formula; case; functional; remark; result
NH2/NH-terminated amorphous Si3N4 (4.3 NH2/nm², 4.3 NH/nm²); "reaction Mo(CO)6 → Mo(CO)5* + CO at a full inhibitor layer of hexafluoroacetylacetone (enol) (bound by Hhfac + NH2* → C5HO2F6* + NH3; 1.7 per nm²), 1.16 nm² cell"; rev-vdW-DF2//r2SCAN+rVV10; "not checked against measurements; its edge-sharing tetrahedra may be unusually reactive; one patch of a glass that a learned potential made; the slab has a lower form"; "apparent barrier (transition state vs. separated reactants) 1.85 eV; surface reaction barrier starting from the adsorbed state 2.21 eV; shift of the transition-state energy by the inhibitor, inhibited less uninhibited surface, each at its best site 1.18 eV; reaction energy from the separated reactants to the adsorbed products 1.72 eV; overall reaction energy, separated reactants to separated products 1.34 eV"
non-crystalline SiO2 with 4.1 surface OH groups per square nanometer; "reaction Ru(PhEt)(Et-chd) → Ru(PhEt)* + Et-chd (Ru(PhEt)(Et-chd) = (1-ethyl-1,4-cyclohexadiene)(ethylbenzene)ruthenium) at a full inhibitor layer of bis(dimethylamino)dimethylsilane (bound by SiMe2(NMe2)2 + H* → SiC4H12N* + C2H7N; 2.1 per nm²), 1.45 nm² cell"; HSE06-D3(BJ)//r2SCAN+rVV10; "not checked against measurements; from a constrained structure, not a true saddle; one patch of a glass that a learned potential made; the slab has a lower form; the true top may be higher"; "apparent barrier (transition state vs. separated reactants) 2.21 eV; surface reaction barrier starting from the adsorbed state 3.14 eV; shift of the transition-state energy by the inhibitor, inhibited less uninhibited surface, each at its best site 1.84 eV"
bare Ru(0001); "reaction Ru(tmm)(CO)3 → C7H5O3Ru* + H* (by C-H scission; Ru(tmm)(CO)3 = tricarbonyl(trimethylenemethane)ruthenium) at a full inhibitor layer of 1,2,4-triazole (bound by triazole → C2H3N3*; 3.8 per nm²), 1.57 nm² cell"; optB88-vdW//r2SCAN+rVV10; not checked against measurements; "apparent barrier (transition state vs. separated reactants) 0.65 eV; surface reaction barrier starting from the adsorbed state 1.44 eV; shift of the transition-state energy by the inhibitor, inhibited less uninhibited surface, each at its best site 3.38 eV; reaction energy from the separated reactants to the adsorbed products -0.03 eV"
bare (110) face of tungsten; "reaction AlMe3 → AlMe2* + Me* (AlMe3 = trimethylaluminium) at a full inhibitor layer of butanethiol (bound by BuSH → C4H9* + S* + ½ H2; 2.7 per nm²), 1.48 nm² cell"; r2SCAN+rVV10; "not checked against measurements; the inhibitors move aside, over an unknown barrier; the top may be a constrained point on the way into the layer"; apparent barrier (transition state vs. separated reactants) 0.15 eV